Calculated properties

Compound  Space group  System  Functional  Remark  Result  experiment
SrLaAuIn  F-43m  neutral Sr vacancy, 32-atom cell, from the pure elements  DFT-PBEsol  -  energy of formation 2.3 eV  -
YPd₅Te  P4/mmm, tetragonal  -  DFT-PBEsol  -  DOS within ~0.4 eV of E_F 0.358 states/eV per atom  -
BaCaRuAlO₆  F-43m, cubic  -  MACE-MPA-0 (machine-learned potential)  not the ground state  E_form -2.4 eV atom⁻¹  -
RhCu5  R32  neutral Cu vacancy (next to 10 Cu and 2 Rh), 24-atom cell  DFT-r2SCAN  -  DOS within ~0.4 eV of E_F 0.511 states/eV per atom  -
Zr₂PdAl₃  R-3m, rhombohedral  substitutional Ti impurity at the Zr site, on 1 of 8 sublattice sites  DFT-r2SCAN  -  DOS within ~0.4 eV of E_F 0.813 states/eV per atom  -
CsRbAgSb  P2₁/m, monoclinic  neutral vacancy on the Cs sublattice, supercell size: 32 atoms, reference: pure elements  DFT-r2SCAN  -  energy of formation 1.7 eV  -
δ-FeAl₃Si₂  Pbcn, orthorhombic  substitutional Os impurity at the Fe site, on 1 of 4 sublattice sites  WC  -  DOS within ~0.4 eV of E_F 0.255 states/eV per atom  -
Tl₄SSe  C2/m, monoclinic  (0 1 0) surface, 8.7 Å thick layer  DFT-HSE06  -  calculated direct band gap 0.877 eV  -
La₂PbSnO₆  R3, rhombohedral  -  mBJ  -  hole effective mass m_h* harmonically averaged over directions 2.219 mₑ  -
Ta₅Mo  P-3m1, trigonal  (10-10) surface, 15.9 Å thick layer  DFT (LDA)  doubtful: it includes the strain energy of another functional's geometry  surface energy σ 3.4 J/m2  -
Mg₃PdGa₂Al₃  P-62m, hexagonal  (10-10) surface, 11.9 Å thick layer  DFT-r2SCAN  -  calculated E_g 0.0 eV  -
SnSi3  P3m1  Ge substituting for Sn (site 2 of 2), 1 in 8  PET-OMAD-S (machine-learned potential)  -  substitution energy -0.4 eV  -
Ca3Ag2Zn  P4/mmm  (101) surface, 13.8 Å film  DFT-r2SCAN  -  surface energy σ 0.8 J/m2  -
B1 GaP  -  (0 0 1) surface, 5.1 Å thick layer  DFT-PBEsol  -  workfunction 5.3 eV  GaP (F-43m): work function = 4.7 eV
Nb14WFe  P4/mmm  neutral Nb vacancy (site 2 of 5), 32-atom cell, from the pure elements  PET-OMat-S (machine-learned potential)  -  energy of formation 2.3 eV  -
CrPdAu₂  P4/mmm, tetragonal  neutral Pd on the Au site, supercell size: 32 atoms, reference: pure elements  r2SCAN+rVV10  doubtful: it includes the strain energy of another functional's geometry  energy of formation -0.1 eV  -
MnPt₁₄Pd  P4/mmm, tetragonal  neutral vacancy on the Pt sublattice (site 4 of 5), 32-atom supercell  DFT-r2SCAN  -  average displacement of first-nearest-neighbor atoms away from the defect site -0.057 Å; maximum host-atom displacement 0.111 Å  -
NaSO₂Br  P2₁/m, monoclinic  (0 1 0) surface, 8.2 Å thick layer  DFT (LDA)  -  conduction band minimum below the vacuum level 5.3 eV  -
zinc-blende BeS  F-43m  Rh substituting for Be, 1 in 27  DFT-r2SCAN  -  net spin magnetisation per cell 3 μB; max. atomic spin moment m_s 1.576 μB  -
SrCa₃Ge₂  Pmc2₁, orthorhombic  (1 1 0) surface, 8.5 Å thick layer  HSE12s  -  calculated direct band gap 0.341 eV  -
TiAlPt₁₀P₂  I4/mmm, tetragonal  -  revTPSS  doubtful: it includes the strain energy of another functional's geometry  mixing enthalpy with respect to P4/mmm TiPt₅P and P4/mmm AlPt₅P 0.665 meV per atom  -
Ti₂GaC  R3m, rhombohedral  substitutional Al impurity at the Ga site, 25% Al-doped  DFT-r2SCAN  -  DOS within ~0.4 eV of E_F 0.376 states/eV per atom  -
PtNi₃  R-3m, rhombohedral  (11-20) surface, 3.9 Å thick layer  DFT-HSE06  doubtful: it includes the strain energy of another functional's geometry  surface energy σ 1.8 J/m2  -
Cu2Fe2Co2SnGe3  Pmm2  -  DFT-PBEsol  -  mixing enthalpy with respect to Pmma CuFeCoGe₂ and Pmma CuFeCoSn₂ 21.76 meV per atom; ν_H 0.292; isotropic aggregate V_P 5.469 km s⁻¹; v_t (polycrystal) 2.963 km s⁻¹; θ_D from elastic constants 417.8 K  -
In₄Ga₂AsSb₅  P3m1, trigonal  substitutional Sn impurity at the In site (site 2 of 4), on 1 of 12 sublattice sites  DFT-HSE06  -  calculated energy separation between the highest filled and lowest empty states 0.000 eV  -
Y₃IrO₇  Cmcm, orthorhombic  -  DFT-HSE06  -  max. atomic spin moment m_s 1.062 μB  -
UB2  P6/mmm  (10-11) surface, 11.0 Å film  DFT-PBEsol  -  workfunction 3.4 eV  UB2 (P6/mmm): work function = 3.3 eV (thermionic emission)
Mg₃La₄  Cmmm, orthorhombic  substitutional Cd impurity at the Mg site, on 1 of 12 sublattice sites  DFT-PBEsol  -  DOS within ~0.4 eV of E_F 1.372 states/eV per atom  -
Al₂BPAs₂  P3m1, trigonal  -  DFT-r2SCAN  -  effective mass of electrons 0.17 mₑ  -
TaAt₄  C2/m, monoclinic  substitutional Nb impurity at the Ta site, 25% Nb-doped  HSE06+D3  -  calculated largest E_g near the Fermi energy 0.684 eV; calculated energy separation between the highest filled and lowest empty states 0.684 eV  -
VMo  Pmmn, orthorhombic  (1 0 0) surface, 9.2 Å thick layer  DFT (LDA)  -  workfunction 4.5 eV  -
CaPt2AlGe  P4/nmm  (100) surface, 4.1 Å film  rMS-RPBEl  -  workfunction 3.4 eV  -